DFT results

| Compound | System | Method | Remark | Result |
|---|---|---|---|---|
| AlH2(EtCp) adsorbed on Al/Ir-terminated IrAl(110) | - | rev-vdW-DF2 | a bond is so stretched that an adsorbate may be little more than its pieces; a pose with a barely broken bond is lower; some starts fell apart, so it may be short-lived | nearest surface Ir distance from adsorbate Al 2.46 Å; shortest bond from adsorbate Al to surface Al 2.88 Å; nearest surface Ir distance from adsorbate C 2.27 Å; nearest surface Ir distance from adsorbate H 1.64 Å; maximum C–C bond distance in the adsorbate 1.52 Å; adsorbate Al–C bond length 2.47 Å |
| amidinate species AlH(Me-amd) adsorbed on a (111)-oriented iridium surface | Me-amd: N,N'-dimethylacetamidinate | rev-vdW-DF2 | a bond is so stretched that an adsorbate may be little more than its pieces | nearest surface Ir distance from adsorbate Al 2.50 Å; nearest surface Ir distance from adsorbate H 1.63 Å; adsorbate Al–N bond length 1.92 Å; longest C-N bond length in the adsorbate 1.45 Å; adsorbate Al–C bond length 2.34 Å; intramolecular C–C bond length of the adsorbed species 1.49 Å |